Calculations on Sb2SSeTe (#1) with r2SCAN meta-GGA yield a calculated widest gap near the Fermi level of 0.264 eV and a calculated gap between filled and empty levels of 0.264 eV.
Calculations on the (100) face of TiPt3 (#139) (film thickness 5.8 Å) with DFT (PBEsol) yield a surface energy of 2.64 J/m2.
With optB88-vdW, we obtain for TaWMo2S8 (#6) a density of states within about 0.4 eV of the Fermi level of 0.245 states/eV per atom.
With BEEF-vdW, we obtain for a substitutional Pb impurity at the Ga site in ordered In0.625Ga0.375As (#146) (1/6 substitution) a calculated gap between filled and empty levels of 0.000 eV.
Calculations on TlHgInBrCl5 (#1) with DFT-LDA (remark: doubtful: it relaxed to a cell whose proportions differ from the given one's by over 8%) yield a mean electron mass of 1.10 m_e.
Calculations on Nb2WMo4 (#42) with HSE06 hybrid DFT yield a calculated band gap of 0.00 eV.
With DFT (PBEsol), we obtain for a substitutional Sb impurity at the Si site in hexagonal WSi2 (#180) (1/18 substitution) a substitution energy of 3.33 eV.
With r2SCAN meta-GGA, we obtain for a neutral vacant Cu site (site 2 of 3) in La2Cu4AlSn3 (#115) (simulation box of 30 atoms) a density of states within about 0.4 eV of the Fermi level of 0.408 states/eV per atom.
With DFT (PBEsol), we obtain for the (11-20) face of MgZr2N (#160) (film thickness 9.8 Å) a work function of 3.15 eV.
With mBEEF, we obtain for a substitutional S impurity at the Te site (site 4 of 4) in Mo3VSe4Te4 (#156) (25% S-doped) a net spin moment of the cell of 0.997 μB and a largest spin moment on one atom of 1.222 μB.
Calculations on the (100) face of LaZnAl (#44) (film thickness 6.9 Å) with HSE06 hybrid DFT yield a work function of 3.33 eV.
With BEEF-vdW, we obtain for the (110) surface of Ti3MoRu2 (P4/mmm) (8.7 Å film) (remark: doubtful: it includes the strain energy of another functional's geometry) a surface energy of 2.51 J/m2.
With HSE06 hybrid DFT, we obtain for the (001) face of YAP (YAlO3) (film thickness 10.3 Å) an electron affinity of 1.94 eV.
With HISS, we obtain for a slab model of the (110) surface of La4Sc (approximately 8 Å thick, {100} in cubic notation) a work function of 2.84 eV.
Calculations on the (001) surface of AlNbO4 (P2/c) (12.2 Å film) with r2SCAN meta-GGA yield a calculated smallest direct gap of 3.189 eV.
Calculations on the (11-20) face of RbMgSbBr6 (#149) (film thickness 7.1 Å) with HSE06 hybrid DFT yield a mean distance to the nearest neighbour of 2.620 Å, a distance between the film's outermost nuclei of 6.276 Å and a shortest distance between two atoms of 2.420 Å.
Calculations on the (110) face of FeRh2In (#225) (film thickness 8.7 Å) with vdW-DF-cx yield a calculated band gap of 0.00 eV.
Calculations on the (110) face of Nb5W4 (#139) (film thickness 13.7 Å) with HSE06 hybrid DFT (remark: doubtful: it includes the strain energy of another functional's geometry) yield a surface energy of 2.81 J/m2.
With GAM, we obtain for a neutral vacant Cd site (site 4 of 4) in ordered Mg0.125Cd0.5Hg0.375S (#156) (48-atom supercell, elemental reference states) (remark: doubtful: it includes the strain energy of another functional's geometry) a defect formation energy of 3.87 eV.
With HISS, we obtain for a substitutional Cl impurity at the F site in LiWF6 (#225) (1/24 substitution) a density of states within about 0.4 eV of the Fermi level of 0.343 states/eV per atom.
With HSE06 hybrid DFT, we obtain for a substitutional Na impurity at the Sr site in SrCa2ZnN (#47) (1/6 substitution) a substitution energy of 0.97 eV.
Calculations on the (001) face of Rb2SrSnTe4 (#121) (film thickness 11.9 Å) with HSE06 hybrid DFT yield a mean distance to the nearest neighbour of 3.041 Å, a distance between the film's outermost nuclei of 11.20 Å and a shortest distance between two atoms of 2.755 Å.
Calculations on V substituting for Al in NiAs-type AlAs (P63/mmc) (1 in 36) with r2SCAN meta-GGA yield a lattice constant a of 3.760 Å, a lattice constant c of 5.895 Å, a mean distance from the doped site to its 6 nearest neighbours of 2.626 Å and a change in volume per atom of -0.134 %.
With AM05, we obtain for a substitutional Pd impurity at the Ti site in r-TiAl2 (1/8 substitution) a density of states within about 0.4 eV of the Fermi level of 0.480 states/eV per atom.